crystal & space group & case & theory & ionization energy [eV] \\
\hline
4H-AgI & P63mc & sheet, 3 layers & HISS & 6.7 \\
Rb2TeO2F4 & - & slab cut parallel to the (110) plane, about 10 Å thick ({10-10} on the underlying hexagonal axes), with K for the outermost Rb & r2SCAN meta-GGA & 6.4 \\
orthorhombic BiAlO3 & Pcca, #54 & (001) face, 14.7 Å film & r2SCAN meta-GGA & 5.9 \\
Hf2Sn2PtSe10 & - & free-standing 2D crystal & mTASK & 6.1 \\